* PbHfO3 (Pbam): revTPSS E_form -2.55 eV atom⁻¹
* InF₃ (R-3c, no. 167): LAK E_form -2.99 eV atom⁻¹ [observed: formation enthalpy = -3.081 eV/atom]
* LiAl(PO₄)(OH) (P-1, no. 2): PBE+D3 E_form -2.40 eV atom⁻¹
* YbAs (Fm-3m, no. 225): HSE06 E_form -1.07 eV atom⁻¹ [observed: formation enthalpy = -61.8 kcal/mol (NaCl structure)]
* Heusler Pd₂HfAl: PBE E_form -0.81 eV atom⁻¹
* NaBaP₃O₉ (P2₁2₁2₁, no. 19): r²SCAN+D3 E_form -2.65 eV atom⁻¹
* phenakite-type Li₂BeF₄: HSEsol E_form -3.26 eV atom⁻¹ [observed: formation enthalpy = -544.18 kcal/mol (298 K)]
* ZrSiO₄ (I4₁/amd, no. 141): optB88-vdW E_form -3.39 eV atom⁻¹ [observed: formation enthalpy = -2023.8 kJ/mol (zircon, 298 K)]
* Rh₂TiSn (I4/mmm, no. 139): HSEsol E_form -1.00 eV atom⁻¹
* GdSi (Pnma, no. 62): BEEF-vdW E_form -0.77 eV atom⁻¹
* cubic perovskite TlMnCl3 (Pm-3m): r²SCAN+U+rVV10, corrected for spin-orbit coupling E_form -1.43 eV atom⁻¹
* CsBa₂SnS₄Cl (P2₁/c, no. 14): r²SCAN E_form -1.82 eV atom⁻¹